First-principles data

At the r2SCAN meta-GGA level, an ordered alloy with Sc on 1 of 8 In sites in InP in F-43m (neutral In7ScP8 cell of symmetry F-43m, in tension along [111], other stresses relaxed) shows an interatomic distance of the most elongated In-P neighbor pair at 12.5% strain in tension of 2.809 Å, an interatomic distance of the most elongated In-P neighbor pair at 15% strain in tension of 2.903 Å, an interatomic distance of the most elongated In-P neighbor pair at 16.8% strain in tension of 2.997 Å, an interatomic distance of the most elongated In-P neighbor pair at 17.5% strain in tension of 3.044 Å, an interatomic distance of the most elongated In-P neighbor pair at 18.8% strain in tension of 3.117 Å and an interatomic distance of the most elongated In-P neighbor pair at 20% strain in tension of 3.320 Å.
At the transition-state theory on PBE0-D3(BJ) on r²SCAN+rVV10 geometries level, one H2 molecule in a-AlN (remark: not checked against measurements; a learned potential made the glass; for the intact gas, which may also react with the glass; may be too low, as a cell with no path isn't counted; uncertain by an order of magnitude or more; a real film may be far more permeable) shows a log10 permeability in mol/(m s Pa) at 25 °C (dilute-gas limit, median of 4 cells) of -83.7, a log10 permeability in mol/(m s Pa) at 200 °C (dilute-gas limit, median of 4 cells) of -57.8 and a log10 permeability in mol/(m s Pa) at 400 °C (dilute-gas limit, median of 4 cells) of -44.8.
According to HSE06//r²SCAN+rVV10, the reaction O(surface) + 2 HF(g) → 2 F(surface) + H2O(g) on originally adsorbate-free amorphous HfO<sub>2</sub> following oxygen-to-fluorine exchange (5.0 O removed per nm², 2 F added per O removed) (in-plane supercell area: 1.20 nm2) (remark: not checked against measurements; a rebuilt layer, which a real surface needn't reach; one patch of a glass that a learned potential made) has an average reaction energy from zero to this coverage of -1.92 eV and an incremental reaction energy, averaged from 2.5 per nm² up to this coverage of -1.57 eV.
At the r²SCAN+rVV10 level, isolated Bi atom on free-standing monolayer octahedral (1T) PtSe<sub>2</sub> with one Pt site vacant (remark: not checked against measurements) shows an E<sub>b</sub>(top→bottom) through the sheet, referenced to the landing site of 1.43 eV and an out-of-plane diffusion barrier across the sheet from the bottom side, from the landing site of 3.04 eV.